Within r²SCAN, Pb₄Zr₃TiO₁₂ [I4mm] (remark: has imaginary modes) is found to have an electronic permittivity of 5.67, a refractive index of 2.38, a birefringence of 0.061, a reflectance below the gap of 0.167, an electronic polarisability of 41.3 Å³ per formula unit and a highest polar longitudinal frequency of 835 cm-1. Within r²SCAN, Ag5PS4Cl2 [Amm2] is found to have an electronic permittivity of 5.70, an ionic permittivity of 6.90, a refractive index of 2.39, a birefringence of 0.126, a reflectance below the gap of 0.168 and an electronic polarisability of 37.7 Å³ per formula unit. Within HSE06, LiCa₂SiN₃ [P2₁/c] is found to have an electronic permittivity of 4.49, a refractive index of 2.12, a birefringence of 0.032, a reflectance below the gap of 0.129 and an electronic polarisability of 11.3 Å³ per formula unit. Measurements on CaMnSiO4 (Pnma) find a refractive index of 1.722 (glaucochroite, at 589 nm, middle principal value) and a size of the birefringence of 0.055 (glaucochroite, olivine type, single crystal, at 589 nm, slag crystals, slightly off-stoichiometric with minor Mg, polarizing microscope). CaMnSiO4 [Pnma] was studied in HSE06, where its electronic permittivity equals 2.92, its refractive index equals 1.71, its birefringence equals 0.047, its reflectance below the gap equals 0.069 and its electronic polarisability equals 8.35 Å³ per formula unit. When KIO3 (monoclinic) is measured, the refractive index is 1.7 (single crystal, at 589 nm, least principal value). Within HSE06, KIO₃ [R3] is found to have an electronic permittivity of 3.11, a refractive index of 1.76, a birefringence of 0.118, a reflectance below the gap of 0.076 and an electronic polarisability of 8.77 Å³ per formula unit. CrSnMoO₆ [P4₂nm] was studied in HSE06, where its electronic permittivity equals 5.53, its refractive index equals 2.35, its birefringence equals 0.145, its reflectance below the gap equals 0.162 and its electronic polarisability equals 14.3 Å³ per formula unit. Mg₂Al₂Te₂S₃ [P-3m1] was studied in HSE06, where its electronic permittivity equals 5.59, its refractive index equals 2.36, its birefringence equals 0.150, its reflectance below the gap equals 0.164 and its electronic polarisability equals 31.2 Å³ per formula unit. Within HSE06, PtSnS₄ [C2/m] is found to have an electronic permittivity of 8.47, a refractive index of 2.91, a birefringence of 0.813, a reflectance below the gap of 0.239 and an electronic polarisability of 21.4 Å³ per formula unit. PrIn2Cl5 [Pnma] was studied in HSE06, where its electronic permittivity equals 4.23, its refractive index equals 2.06, its birefringence equals 0.056, its reflectance below the gap equals 0.119 and its electronic polarisability equals 27.4 Å³ per formula unit. AgBiW2O8 [I-4] was studied in HSE06, where its electronic permittivity equals 4.67, its refractive index equals 2.16, its birefringence equals 0.063, its reflectance below the gap equals 0.135 and its electronic polarisability equals 21.2 Å³ per formula unit. Ag2FeF5 [Immm] was studied in HSE06, where its electronic permittivity equals 2.82, its refractive index equals 1.68, its birefringence equals 0.026, its reflectance below the gap equals 0.064 and its electronic polarisability equals 9.92 Å³ per formula unit. ferrielectric CuInP₂S₆ was studied in r2SCAN and r2SCAN+rVV10, where its electronic permittivity equals 6.43, its ionic permittivity equals 3.32, its refractive index equals 2.54, its birefringence equals 0.541, its reflectance below the gap equals 0.189 and its electronic polarisability equals 32.4 Å³ per formula unit.